compound, space group, theory, remark, heat of formation [eV/atom], measured
Mn3Co2Ni, P4/mmm, DFT-PBE, -, -0.03, -
WC-type niobium mononitride, -, DFT-PBE, -, -1.17, "NbN (hexagonal): formation enthalpy = -56.8 kcal/mol, or -1.23 eV/atom"
ZrSi5C6, P3m1, SevenNet-0 (machine-learned potential), -, -0.19, -
cubic BaPbTi2O6, No. 225, DFT-PBE, doubtful: it includes the strain energy of another functional's geometry, -2.68, -